DFT results

Calculations on TiO2:B,F (rutile, 1 B_Ti + 1 F_O in 8 f.u.) (lowest in energy of the configurations sampled, zero-stress P1 structure, undistorted rutile axes a ≤ b, monodomain at 0 K with strain held fixed) with GGA-PBEsol (remark: the same calculation in r2SCAN+rVV10 missed its lab check; the cell is polar, so this may be a frozen ferroelectric's response; undoped rutile TiO2 comes out much too soft) yield a permittivity between fields of ±1 MV/cm (along b) of 93.1, a polarization induced by 1 MV/cm (along b, in the stiffer sense) of 7.88 μC/cm², an energy density stored at 1 MV/cm (along b, in the stiffer sense) of 3.80 J/cm³, a polarization induced by 1 MV/cm (along b, in the softer sense) of 8.43 μC/cm² and an energy density stored at 1 MV/cm (along b, in the softer sense) of 4.16 J/cm³.
With r²SCAN, we obtain for an O atom (bonded to 2 In and 1 Ga at 1.83 to 2.17 Å) in a-In-Ga-O (cation ratio In:Ga = 1:1) (defect-free quenched configuration #3) (remark: such values missed their lab check; a learned potential made the glass) a quadrupole coupling C_Q of ¹⁷O of 4.84 MHz and a field-gradient asymmetry η of 0.86.
With transition-state theory on optB88-vdW//r2SCAN+rVV10, we obtain for the reaction Ru(tmm)(CO)3 → Ru(tmm)(CO)2* + CO* (Ru(tmm)(CO)3 = tricarbonyl(trimethylenemethane)ruthenium) at a full inhibitor layer of pivalic acid (bound by tBuCOOH → C5H9O2* + ½ H2; 3.9 per nm²) on bare (100) face of TiN (in-plane cell area 1.78 nm², pressure of the gas 10 Pa) (remark: not checked against measurements; from a constrained structure, not a true saddle; its electronic state is in doubt; the final products' energy is unknown; the reference layer relaxed to a lower form; with estimated vibrations) a log10 of the net rate per site in s⁻¹, ignoring competing reactions (150 °C) of -66.9, a log10 of the net rate per site in s⁻¹, ignoring competing reactions (250 °C) of -54.6 and a log10 of the net rate per site in s⁻¹, ignoring competing reactions (350 °C) of -46.2.
With a mean-field microkinetic model on optB88-vdW//rev-vdW-DF2 (worse than guessing on published processes), we obtain for thermal ALD of RhAl on Al/Rh-terminated RhAl(110) from RhF6, then Al(CH3)2Cl, then H2 (doses: 10 Pa for 2 s then 100 Pa for 10 s then 100 Pa for 10 s, with 5 s purges) (remark: this model missed its lab check; saturation is unsure, as dense layers rebuild the surface; the window has gaps; a dose's limit may be the assumed depth at some temperatures; near this end, the cycles swing, perhaps falsely, and their mean is taken) a highest temperature of the ALD window (scanned from 50 to 400 °C) of 400 °C.
With vdW-DF2, we obtain for atomic Br adsorbed on bare NiSi(010), in the setting Pnma, whose b is the shortest axis (coverage 0.89 per nm²) (remark: the thin slab distorts; the surface is metastable, as it has a lower form) a shortest bond from adsorbate Br to surface Si of 2.35 Å.
With DD-RSH-CAM, we obtain for Cl in an interstitial position (Cl_i) in wurtzite CdSe (P6_3mc, no. 186) (remark: a lower state may be missing; a charge may not be stable; a further charge may be stable; the guest may have taken a host atom's site; this method missed its lab check) a highest stable charge of 2 e.
With r2SCAN with HSE06 band edges, we obtain for a substitutional Sc impurity at the C site (Sc_C) in 4H-CSi (at the 2b Wyckoff position with 4 Si nearest neighbours, average distance 1.88 Å) (remark: less sure for a partly filled d or f shell; the host's gap may be too narrow; this method missed its lab check) a transition level above valence band (+2/+1) of 1.07 eV and a transition level below conduction band (+2/+1) of 2.06 eV.
With HSE06, we obtain for Al-substituted wurtzite Ga0.75Sc0.25N (8.33% cation-site substitution) (fully relaxed Ga32Sc12Al4N48 supercell, one special quasi-random structure) (remark: not checked against measurements) a static permittivity perpendicular to c (at fixed strain) of 9.92 and a static permittivity along c (at fixed strain) of 12.09.